Computed values

formula	case	theory	remark	shortest Ta–Ta bond length [Å]	longest Ta–Ta bond length [Å]	shortest Ta(surface)–Cl(adsorbate) bond length [Å]	longest surface–adsorbate Ta–Cl bond [Å]
uncovered (110) face of tantalum	surface Ta atom (bonded to 10 Ta, and to 2 Cl of the adsorbate; 0.1 Å above the adsorbate-free surface's top heavy atom) beside the adsorbed product of the step HfCl4 → HfCl3* + Cl*, areal coverage of 0.81 per square nanometer	r²SCAN+rVV10	the product may have lower forms	2.83	3.36	2.65	2.66